The point defect Rh_Hf in monoclinic hafnium oxide (space group P21/c) (charge +1, spin 1, about C1 symmetry, nucleus: O with 1 Rh at 1.90 Å and 2 Hf at 2.09 to 2.17 Å, 1.9 Å from the atom with the most spin) was studied in PBEsol on HSE06 geometries, where its isotropic ¹⁷O hyperfine coupling a equals -4.14 MHz, its axial ¹⁷O hyperfine coupling b (A∥ = a + 2b) equals -11.4 MHz, its quadrupole coupling eQVzz/h of ¹⁷O equals -5.63 MHz and its net spin on the atom (in its Voronoi cell) equals 0.142 electrons.